DFT results

crystal  space group  system  method  DOS near EF (about ±0.4 eV) [states/eV per atom]
orthorhombic Ta₃GaC  Cmcm, #63  Mo_{Ta} (15-fold site), 1 of 18 replaced  GGA-PBEsol  0.390